- DyMg in Pm-3m: r2SCAN meta-GGA (remark: 4f moments left out) total magnetic moment per atom 0.00 μ_B/atom
- orthorhombic MgZnO2 in Pbam: r2SCAN meta-GGA V/N 12.0 Å3/atom
- orthorhombic Zn2PtO4 in Imma: the study of doping limits (r²SCAN, against HSE06's band edges) p-type pinning level E_pin − E_VBM 0.36 eV, n-type Fermi-level limit below E_C 0.77 eV, min(n-type doping limit below CBM, p-type doping limit above VBM) 0.36 eV
- rhombohedral Ta2BS2 in R-3m: r²SCAN+rVV10 ΔH_f -1.07 eV per atom
- Mg11Al2O2(NH)2(CN2)9Cl2 in P-3m1: r²SCAN+rVV10 theoretical density 2.54 g cm⁻³, energy above the convex hull of competing phases 71 meV atom⁻¹, cohesive energy of the solid 5.32 eV per atom
- orthorhombic BaZnS2 in Pnma, Sb incorporated on the S sublattice: r²SCAN, against HSE06's band edges donor ionization energy 2.05 eV, Sb acceptor transition level relative to the VBM 1.49 eV, energy separation between the deepest defect level and the nearest band edge 1.39 eV
- orthorhombic NaCd2GaTe4 in Pmn21: r2SCAN meta-GGA V/N 35.0 Å3/atom
- monoclinic HfZrO4 (HZO) in P21, (111) slab: r2SCAN meta-GGA surface energy per unit area 1.39 J/m²
- rhombohedral TlFe(CO3)(SeO3) in R3, (01-15) slab: r²SCAN+U+rVV10 surface energy per unit area 0.42 J/m²
- C14 zirconium dialuminide(11-20) surface in P63/mmc: r2SCAN meta-GGA surface energy per unit area 1.72 J/m²
- orthorhombic CsMgGaTe3(130) surface in Cmcm: HSE06, as a correction to r²SCAN+rVV10 ionization energy I from DFT-HSE06 4.49 eV, depth of the HSE06 conduction band edge below the vacuum level at the most stable surface 3.28 eV
- KLiBa7Al12O24Te in R3m: r2SCAN meta-GGA V/N 19.6 Å3/atom